GaAl2N3 (space group I4/mmm), (001) biaxial strain, ε_∥ = -2.4%, ε_⊥ = 0 / DFT-PBEsol / energy relative to the unstrained cell 20.43 meV/atom / mean in-plane stress, positive in tension -16.56 GPa
Mg3ZnO4 (space group P-6m2), +1.5% biaxial strain in the (0001) plane, other dimensions held / PET-OMat-S (machine-learned potential) / energy relative to the unstrained cell 4.536 meV/atom / mean in-plane stress, positive in tension 4.025 GPa
Sn3ZnO4 (space group Amm2), (001) biaxial strain, ε_∥ = -3%, ε_⊥ = 0 / r2SCAN+D3(BJ) / energy relative to the unstrained cell 19.33 meV/atom / mean in-plane stress, positive in tension -6.416 GPa
L21 MnFe2Si, -1.6% biaxial strain parallel to (110) / DFT-HSE06 (remark: doubtful) / energy relative to the unstrained cell -79.26 meV/atom / mean in-plane stress, positive in tension -4.522 GPa
delta-AuSn (space group P63/mmc), -2.4% biaxial strain parallel to (0001) / PET-OMat-S (machine-learned potential) / energy relative to the unstrained cell 9.008 meV/atom / mean in-plane stress, positive in tension -2.659 GPa
MgAgCl3 (space group R-3), +4.5% biaxial strain parallel to (0001) / DFT-r2SCAN / energy relative to the unstrained cell 16.54 meV/atom / mean in-plane stress, positive in tension 2.346 GPa
V2IrC (space group R3m), uniaxial strain ∥ [11-20]: +1% / PET-OMat-S (machine-learned potential) / energy relative to the unstrained cell 1.413 meV/atom / uniaxial stress, positive in tension 3.790 GPa
PtSBr2 (space group P21/m), +2% biaxial strain parallel to (100) / r2SCAN+rVV10 / energy relative to the unstrained cell 3.852 meV/atom / mean in-plane stress, positive in tension 1.227 GPa
Al3PAs2 (space group Imm2), +3% biaxial strain parallel to (001) / DFT-PBEsol / energy relative to the unstrained cell 13.06 meV/atom / mean in-plane stress, positive in tension 3.078 GPa
BaLa2SnO6 (space group R3), uniaxial strain ∥ [0001]: +1.5% / DFT-PBEsol / energy relative to the unstrained cell 0.772 meV/atom / uniaxial stress, positive in tension 0.997 GPa
SrCaYAgSe4 (space group P2/m), (001) biaxial strain, ε_∥ = +1.6%, ε_⊥ = 0 / DFT-r2SCAN / energy relative to the unstrained cell 5.268 meV/atom / mean in-plane stress, positive in tension 1.937 GPa
ScNbO4 (space group C2/m), +2.4% biaxial strain parallel to (001) / r2SCAN+D3(BJ)-ATM / energy relative to the unstrained cell 16.82 meV/atom / mean in-plane stress, positive in tension 7.830 GPa
MgCdZn3S5 (space group R3m), uniaxial strain ∥ [1-100]: +1% / DFT-PBEsol / energy relative to the unstrained cell 0.467 meV/atom / uniaxial stress, positive in tension 0.721 GPa
body-centered cubic W, under uniaxial strain of +2.25% in the [110] direction, other dimensions fixed / PET-MAD-S 1.6 (machine-learned potential) / energy relative to the unstrained cell 9.390 meV/atom / uniaxial stress, positive in tension 8.343 GPa
2H-WS2, applied [11-20]–[0001] shear of +2.25% / GFN1-xTB (tight binding) (remark: doubtful: it relaxed to a cell whose proportions differ from the given one's by over 8%) / energy relative to the unstrained cell 0.329 meV/atom / shear stress 0.265 GPa
orthorhombic AgAlO2, applied [001]–[010] shear of +1.2% / PET-OMAD-S+D3(BJ) (machine-learned potential) / energy relative to the unstrained cell 0.167 meV/atom / shear stress 0.350 GPa
post-perovskite MgSiO3, uniaxial strain ∥ [010]: +1% / DFT-r2SCAN / energy relative to the unstrained cell 0.913 meV/atom / uniaxial stress, positive in tension 4.125 GPa
Ti2Ru3Al (space group P4/mmm), (001) biaxial strain, ε_∥ = +3.6%, ε_⊥ = 0 / MS-B86bl / energy relative to the unstrained cell 53.75 meV/atom / mean in-plane stress, positive in tension 16.55 GPa
GeAs2Te4 (space group R-3m), -1.2% biaxial strain parallel to (0001) / rVV10 / energy relative to the unstrained cell 2.117 meV/atom / mean in-plane stress, positive in tension -1.001 GPa
AlGaTe3 (space group Cc), -1% biaxial strain parallel to (100) / DFT (LDA) / energy relative to the unstrained cell 1.629 meV/atom / mean in-plane stress, positive in tension -0.823 GPa
Ga4PAs2Sb (space group I-4), uniaxial strain ∥ [110]: -1% / DFT-r2SCAN / energy relative to the unstrained cell 0.880 meV/atom / uniaxial stress, positive in tension -1.208 GPa
Ag2WS4 (space group I-42m), under uniaxial strain of +3% in the [100] direction, other dimensions fixed / rVV10 / energy relative to the unstrained cell 4.538 meV/atom / uniaxial stress, positive in tension 1.870 GPa
SrZn2F6 (space group C2/m), (001) biaxial strain, ε_∥ = +2.4%, ε_⊥ = 0 / vdW-DF-cx / energy relative to the unstrained cell 7.389 meV/atom / mean in-plane stress, positive in tension 3.280 GPa
MnPtNi4 (space group Cmmm), uniaxial strain ∥ [100]: +0.75% / SevenNet-l3i5 (machine-learned potential) / energy relative to the unstrained cell 0.279 meV/atom / uniaxial stress, positive in tension 1.045 GPa